YAgCuIn (#44) was studied in r2SCAN, where its density of states within about 0.4 eV of the Fermi energy equals 0.341 states/eV per atom.
TaNbNi₄Al₆ (#139) was studied in HISS, where its density of states within about 0.4 eV of the Fermi energy equals 0.262 states/eV per atom.
Nb₂Ga₃Pd₃ (#21) was studied in PBEsol, where its density of states within about 0.4 eV of the Fermi energy equals 0.748 states/eV per atom and its ω_max(Γ) of the simulation cell equals 234.4 cm^-1.
Within BLYP, Mo₂IrRh (#123) is found to have a density of states within about 0.4 eV of the Fermi energy of 0.656 states/eV per atom.
SnGe₂Sb₂Te₆ (#160) (under 6 GPa) was studied in rVV10, where its density of states within about 0.4 eV of the Fermi energy equals 0.286 states/eV per atom.
TiMo5Al2C4 (P3m1) (on the lattice of TiNb5Al2C4) was studied in r2SCAN+rVV10, where its density of states within about 0.4 eV of the Fermi energy equals 0.686 states/eV per atom.
RuPdP (#216) was studied in HSE06 (remark: doubtful), where its density of states within about 0.4 eV of the Fermi energy equals 0.377 states/eV per atom.
LaSnO (P4/nmm) was studied in r2SCAN (remark: doubtful), where its density of states within about 0.4 eV of the Fermi energy equals 0.293 states/eV per atom.
Within HSE06+D3(BJ), Ti₂Nb₂SeS (#74) (+3.38% [010]/[001] shear strain) is found to have a density of states within about 0.4 eV of the Fermi energy of 0.429 states/eV per atom, an energy relative to the unstrained structure of 3.384 meV atom⁻¹ and a σ_shear of 2.017 GPa.
Within HSE06, La₂CuZnN (#123) is found to have a density of states within about 0.4 eV of the Fermi energy of 0.476 states/eV per atom, a G_VRH of 44.75 GPa, an E_VRH of 113.2 GPa, a second-order elastic constant C11 of 144.5 GPa, a second-order elastic constant C12 of 44.16 GPa and a second-order elastic constant C13 of 50.35 GPa.
Ir₂AgAuSn₈ (#139) was studied in HSE06, where its density of states within about 0.4 eV of the Fermi energy equals 0.359 states/eV per atom, its ω_max(Γ) of the simulation cell equals 171.4 cm^-1 and its mixing enthalpy with respect to P4/mmm IrAuSn₄ and P4/mmm IrAgSn₄ equals 0.794 meV atom⁻¹.
Within LDA, FeIrRh3 (Cm) (remark: not the ground state) is found to have a density of states within about 0.4 eV of the Fermi energy of 1.287 states/eV per atom, a spin polarization near the Fermi level of 2.65 % and a maximum local spin moment of 2.481 μ_B.